DFT results

Sn atom inserted into amorphous Si4O5N2, +2 charge state, Fermi level at the middle of the gap, averaged over supercells using the most stable site in each / HSE06 on r²SCAN geometries (remark: not checked against measurements; a learned potential made the glass) / insertion energy relative to an isolated Sn atom -0.94 eV
Ir in place of one Si atom in the top plane of the Mo/Si-terminated tetragonal MoSi2(110) surface / r²SCAN+rVV10 on rescaled rev-vdW-DF2 geometries (remark: the same calculation in rev-vdW-DF2 missed its lab check on pure metals) / reaction energy ΔE for host + Ir(s) → Ir-substituted host + Si(s) -0.13 eV / E_seg (vs. equivalent site 4.5 Å deep, negative when this site is preferred) -3.25 eV
individual Re atom on an uncovered TaC(100) substrate / r²SCAN+rVV10 (remark: functionals disagree on its spin) / closest C separation at the diffusion saddle point (lowest-barrier hop) 1.95 Å / adatom z coordinate at the saddle point of the easiest hop, with the clean surface's topmost atom at z = 0 1.64 Å / atoms-in-molecules (AIM) charge at the saddle point of the minimum-barrier hop -0.09 e / magnitude of the Hirshfeld atomic spin population N↑ − N↓ of the adatom at the easiest hop's saddle point 0.82 Bohr magnetons
N_O point defect close to the interface of amorphous HfO2 on amorphous In2O3, 5.5 Å into the a-In2O3 from interface 1 / hybrid DFT (HSE06) (remark: one site in one model; shallow levels aren't counted; includes a wider rearrangement of the stack; a more oxidized form may be more stable) / lowest-formation-energy charge state across the whole amorphous In2O3 band gap 5 e
rutile GeO2, N-for-O substitution next to an Al-for-Ge substitution (NO–AlGe), charge +4, C1 symmetry, local vibrational mode: the 2nd highest of 4 found about its light atoms, an asymmetric O-N-O stretch / HSE06 at r²SCAN's lattice (remark: its lab check passed, but had no case like this; the defect has a further local mode, which wasn't calculated; further local modes may be missing) / harmonic frequency ω 1296 1/cm
reaction NiCp2* → Ni(cyclo[CCHCHCHCH])(Cp)* + H* on Ni/Si-terminated NiSi(111) precovered with 2.6 N(CH3)2 per nm², surface cell area 1.54 nm² / RPBE//rev-vdW-DF2 (remark: the reactant is unbound in this method, so this means little) / activation energy from the adsorbed reactant 0.83 eV
α-Al2O3 (space group R-3c), Zr on Al's site next to interstitial H, charge -2, spin 1, about C3 symmetry, nucleus: Al with 1 H at 1.61 Å and 6 O at 1.88 to 2.15 Å, 3.4 Å from the atom with the most spin / PBEsol on HSE06 geometries (remark: not a gapped ground state in this method; the isotropic part lacks core polarization) / isotropic hyperfine parameter a for ²⁷Al -0.91 MHz / axial part b of the aluminum-27 hyperfine interaction (A∥ = A_iso + 2b) -0.01 MHz
RuCp2 adsorbed on bare tetragonal SrTiO3(001), TiO2-ended, coverage 0.83 per nm², intact / r²SCAN+rVV10 (remark: not checked against measurements; the real surface's reconstruction is left out) / energy of adsorption, negative when adsorption is favorable -0.92 eV
intermediate in the gas-phase ligand-exchange reaction Co(CH2CHCH2)(CO)3 + Al(CH3)3 → Co(CH3)(CO)3 + Al(CH2CHCH2)(CH3)2, in the singlet state, with the new bonds and those yet to be cleaved / ωB97X-D3(BJ) / entropy relative to the separated reactants at 298 K and 1 bar -188.6 J/(mol K) / sum of Hirshfeld charges on the atoms of the first reactant 0.15 e
alpha-quartz SiO2 (space group P3221, No. 154), H interstitial next to a Zr-for-Si substitution (H_i–Zr_Si), M_tot = 0 μ_B at q = +1, M_tot = 1 μ_B at q = 0 / DD-r²SCAN (remark: one charge is never the lowest (negative U); such values missed their lab check) / lattice relaxation energy in charge state +1, starting from the relaxed structure of charge state 0 1.36 eV / HR factor, q = +1, starting at the q = 0 geometry 49 / effective phonon energy at charge +1, +1/0 configuration coordinate 22 meV / lattice relaxation energy in charge state 0, starting from the relaxed structure of charge state +1 1.49 eV / HR factor, q = 0, starting at the q = +1 geometry 48 / effective phonon energy at charge 0, +1/0 configuration coordinate 25 meV
a single Cu adatom on Au(111) under 1.5% of biaxial compression / DFT (PBEsol) (remark: the same calculation in r2SCAN+rVV10 missed its lab check on metal adatoms) / adatom adsorption energy E_ads (gas-phase atom as zero, negative if bound) -2.920 eV
reaction Ta(NH3)Cp(CO)* → Ta(NH3)(Cp)* + CO* on N-terminated ε-TaN(10-11) / harmonic transition-state theory on RPBE//rev-vdW-DF2 / log10 of the forward rate constant in s⁻¹ at 200 °C 4.3 / log10 of the forward rate constant in s⁻¹ at 300 °C 5.8 / log10 of the forward rate constant in s⁻¹ at 400 °C 6.8 / log10 of the reverse rate constant in s⁻¹ at 300 °C, per site at unit coverages 13.1
Sn diffusion along the Σ11 (113)[1-10] symmetric tilt grain boundary in fcc Rh / DFT (PBEsol) (remark: the same calculation in r2SCAN missed its lab check) / segregation energy relative to the most stable site in bulk Rh (negative = favourable) -0.32 eV
IrAl (space group Pm-3m), Cu migration by the vacancy mechanism, on Ir's site, paired with a vacancy of Ir / DFT (r2SCAN) (remark: not checked against measurements; the ideal crystal is unstable in this method; may not be converged with the cell's size) / vacancy–solute binding energy, positive for attraction -0.20 eV
amorphous indium-gallium oxide (3:1 In:Ga), O atom (bonded to 3 Ga; to 4 Ga without the defect; 3.72 Å from the defect) at interstitial H (charge -1; as a hydroxyl; nearest metals Ga at 2.4 Å, In at 2.6 Å, In at 2.7 Å, In at 2.8 Å and In at 2.9 Å) / LAK on r²SCAN geometries (remark: such values missed their lab check; a learned potential made the glass; metals trap two of the electrons, and in HSE06 such forms are almost never as stable as charge +1; includes a lasting rearrangement of the glass) / ¹⁷O C_Q 3.04 MHz
diamond-cubic Ge (space group Fd-3m), B on Ge's site next to N on Ge's site, net spin 2 μB at charge -2 and 1 μB at charge -3 / DD-r²SCAN (remark: one charge is never the lowest (negative U); the spin is unsure; it has rearranged away from the named sites; the pair isn't bound at some charges; such values missed their lab check) / Franck-Condon photoionization energy for electron release from charge -3 0.25 eV / vertical optical emission energy, defect to valence band, charge -3 before capture 0.45 eV